First-principles data

- Fm-3m K2Pt(110) on R-3m B6P(10-11): r2SCAN+rVV10 shortest distance across the interface 2.21 angstrom, interfacial dipole -3.73 eV
- Cs2PtC2(10-10) (P-3m1) covered by BaZnF4(110) (Cmc21): r2SCAN+rVV10 work of separation W_sep 0.81 J/m², shortest distance across the interface 2.12 angstrom, interfacial dipole 3.10 eV
- YGa2 on an AlSb(001) substrate: r2SCAN with HSE06 band edges (remark: this method failed its lab check) barrier height ΦBn 0.58 eV, barrier height ΦBp 0.99 eV
- Ga2O3(100) (C2/m) on a SnO2(101) (P42/mnm) substrate: r2SCAN+rVV10 with dielectric-dependent hybrid r2SCAN band edges (remark: this method missed its lab check) valence band offset Ev(film) − Ev(substrate) -0.06 eV
- As2Te3(001) (C2/m) covered by CaIn2P2(0001) (P63/mmc): r2SCAN+rVV10 work of separation W_sep 0.96 J/m², shortest distance across the interface 2.63 angstrom, interfacial dipole -0.17 eV
- junction between PbSn0.5Ti0.5O3 and PbTiO3 on SrTiO3(001): a dielectric-dependent hybrid + SOC valence band offset Ev(first layer) − Ev(second layer) -0.217 eV, calculated band gap Eg of the first layer 3.077 eV, calculated band gap Eg of the second layer 2.410 eV
- junction between La0.5Bi0.5GaO3 and PbTiO3 on La0.5Bi0.5GaO3(001): a dielectric-dependent hybrid + SOC (remark: this method failed a lab check: barrier for electrons) conduction band offset Ec(second layer) − Ec(first layer) -1.146 eV
- Pr2O2Se(0001) (P-3m1) covered by W(111) (Pm-3n): r2SCAN+rVV10 (remark: this method failed a lab check: work of separation) work of separation W_sep 3.07 J/m²
- bilayer TaMn2Te3: r2SCAN+rVV10 (remark: this method failed a lab check: work of separation) ideal work of separation 0.335 J/m²
- V3Pt on an AlP(110) substrate: DFT-r2SCAN areal energy density of the interface 0.89 J/m²
- amorphous Be0.7B0.3O0.84N0.21 on top of GaN: dielectric-dependent PBE0 (remark: a learned potential made the glass) calculated dielectric film band gap (Eg) 7.473 eV
- In0.6875Al0.3125As/In0.9375Ga0.0625As0.4375P0.5625 on InP(001): HSE06 + SOC conduction band offset Ec(second layer) − Ec(first layer) -0.160 eV, valence band offset Ev(first layer) − Ev(second layer) 0.078 eV, calculated band gap Eg of the first layer 1.003 eV, calculated band gap Eg of the second layer 0.921 eV
- YSi(111) (Cmcm)/ZnS(110) (F-43m) Schottky contact: r2SCAN+rVV10 with HSE06 band edges (remark: this method failed a lab check: a barrier's change between two metals on one substrate) barrier height ΦBn 1.20 eV, barrier height ΦBp 2.20 eV
- abrupt SiO2/Si(001) interface containing interstitial copper, 1.69×10¹⁴ per cm²: DFT-HSE06 (remark: a nearly equal site gives another shift; an idealized interface; this method failed its lab check) segregation energy from bulk Si 0.13 eV
- Pm-3m LaAlO3(110) on Pnma Sb2S3(101): r2SCAN+rVV10 with HSE06 band edges valence band offset Ev(film) − Ev(substrate) -1.66 eV, conduction band offset Ec(film) − Ec(substrate) 1.42 eV
- Fm-3m Cu(111) on Cmcm Ca3VN3(010): r2SCAN+rVV10 shortest distance across the interface 2.08 angstrom, interfacial dipole 2.83 eV